- AlNbO4 (aluminum orthoniobate) (Pnc2), uniaxial strain ∥ [100]: +1.6%: GGA-PBEsol theoretical band gap 3.09 eV